Co4Ni5 (1 0 0) [I4/mmm], 3.7 Å thick film by r2SCAN+rVV10 (remark: doubtful: it includes the strain energy of another functional's geometry) -> surface energy 2.84 J/m2
Co2LaRu (11-20) [R3m], 4.1 Å thick film by AM05 -> net moment 0.91 μB/atom
ordered Mg0.4Cd0.4Zn0.2S [Imm2] by SOGGA11 -> calculated widest gap near the Fermi level 2.799 eV, calculated gap between filled and empty levels 2.799 eV
NaP, (001) slab, slab thickness of about 10 Å by HSE06 -> electron affinity 1.23 eV
CuPt9Zn2 [P4/mmm] by PBEsol -> density of states within about 0.4 eV of the Fermi level 0.769 states/eV per atom, shear modulus (Hill average) 81.71 GPa, Young's modulus (Hill average) 221.1 GPa, elastic constant C11 324.7 GPa, elastic constant C12 212.1 GPa, elastic constant C13 214.4 GPa
Al4Cu2Fe [I4/mmm], Ga_Al, 1 of 20 replaced by r²SCAN -> lattice constant a 4.052 Å, lattice constant c 11.69 Å, mean distance from the doped site to its 11 nearest neighbours 2.666 Å, change in volume per atom 0.018 %
Ag2Cu [P-3m1], Li substituting for Ag (site 1 of 3), 1 in 24 by SevenNet-0 (machine-learned potential) -> substitution energy -0.60 eV
Na3O3SV [R3c], Nb_V, 1 of 4 replaced by rMGGAC -> calculated widest gap near the Fermi level 3.749 eV, calculated gap between filled and empty levels 3.749 eV
MnNi5Pt2 [Pmmm] by PBEsol+DMFT -> largest lasting moment of a d shell in the paramagnet 3.532 μB, largest instantaneous moment of a d shell 3.704 μB
GeLa3Pd3 (0 1 0) [Imm2], 8.6 Å thick film by r2SCAN+SOC -> work function 3.23 eV
Cu2Nb, (110) slab, approximately 10 Å thick, {100} in cubic notation, with ruthenium replacing the outermost copper by HSE06 -> calculated band gap 0.00 eV
ordered K0.25Na0.75HS [P1] by evGW0@r2SCAN -> median energy of the optical transitions 10.66 eV
Mn3NaO6 (0 1 0) [C2/m], 4.2 Å thick film by r²SCAN -> mean distance to the nearest neighbour 1.886 Å, distance between the film's outermost nuclei 2.710 Å, shortest distance between two atoms 1.791 Å
LaAu2Ag2 [I4/mmm], (100) surface, 10.0 Å film by N12 -> surface energy 0.99 J/m2
FeNi8Pt3 [P2/m], Fe_Pt× (next to 2 Fe and 10 Ni), periodic cell with 24 atoms by HSE06 -> density of states within about 0.4 eV of the Fermi level 0.258 states/eV per atom, spin polarisation near the Fermi level -35.35 %, net spin moment of the cell 26.72 μB, largest spin moment on one atom 3.515 μB
L21 HfNi2Sn (1 1 0), 11.0 Å thick film by optB86b-vdW -> density of states within about 0.2 eV of the Fermi level 0.726 states/eV per atom
ordered In0.5Ga0.5Se0.875Te0.125 [Pm], Zn_In (site 1 of 4), 1 of 8 replaced by HSE06+D3(BJ) -> calculated widest gap near the Fermi level 0.966 eV, calculated gap between filled and empty levels 0.000 eV
γ-Mg2O4Si, Be_Si, 1 of 4 replaced by PBEsol -> substitution energy 6.74 eV
AgAl2Cu4 [I4/mmm] by HISS -> calculated band gap 0.00 eV
BiIn2Te (0 0 1) [Cmcm], 9.2 Å thick film by r²SCAN -> work function 4.30 eV
C8Hf3NbTa4 [Cm] by HSE06 -> density of states within about 0.4 eV of the Fermi level 0.234 states/eV per atom
AgNiPt2 (11-20) [R-3m], 5.5 Å thick film by PET-OMat-S (machine-learned potential) -> surface energy 1.74 J/m2
SnSi6CGe6 [Cm], Bi substituting for Ge (site 6 of 6), 1 in 18 by HSE06 -> substitution energy 1.24 eV
BiFrNa2, (010) slab, about 8 Å thick, orientation given in the ordered crystal's axes, with potassium in place of the outermost sodium by TASK -> calculated smallest direct gap 0.802 eV
Y4InSnC2 [P-6m2] by LDA -> density of states within about 0.4 eV of the Fermi level 0.581 states/eV per atom
Ge4MnSe5, (100) slab, about 9 Å thick, with tin in place of the outermost germanium by r²SCAN -> net moment 0.50 μB/atom
N3Sc4Zn [P63/mmc], C_N (site 2 of 2), x_C = 5.56% by HSEsol -> density of states within about 0.4 eV of the Fermi level 0.294 states/eV per atom
ordered Ga0.375Al0.625As [Cm], V_Al× (site 4 of 4), 32-atom host supercell, chemical potentials taken from the elemental phases by PBEsol (remark: doubtful) -> defect formation energy 3.83 eV
CGeSi2 [Pmc21], Pb_Si (site 1 of 4), 1 of 16 replaced by r2SCAN+SOC (remark: doubtful: the cell, or its vacuum, may be too small for this result) -> density of states within about 0.4 eV of the Fermi level 0.103 states/eV per atom
Fe2MnNi2Pd [P4/mmm] by BEEF-vdW -> net moment 1.82 μB/atom
ordered AlP0.2Sb0.8 [Cm], Ge_P, 1 of 5 replaced by r²SCAN (remark: doubtful) -> substitution energy 1.68 eV
Co4NiAl5 [P4/mmm], (110) surface, 8.0 Å film by MACE-MPA-0 (machine-learned potential) -> surface energy 1.98 J/m2